DFT (r2SCAN) gives Mg$_{2}$PbSeTe$_{2}$ (Imm2, No. 44) (+1% [010] uniaxial strain) a volume per atom of 35.4 Å³ per atom.

DFT-PBEsol gives a free-standing 2D crystal of ordered GaSe$_{0.5}$S$_{0.5}$ (remark: doubtful) an E$_{vac}$ − E$_{VBM}$ of 5.95 eV.

revPBE gives AuScO2 (P63/mmc) (+1.5% biaxial strain in the (0001) plane) a hole conductivity effective mass (directional harmonic mean) of 0.880 m_e, an E(ε) − E(0) of 4.050 meV atom⁻¹ and an average in-plane normal stress (+ tensile, − compressive) of 2.884 GPa.

DFT-PBEsol gives Y (P6$_{3}$/mmc, No. 194) (at 6 GPa) an average DOS within approximately ±0.2 eV of the Fermi level of 1.773 states/eV per atom.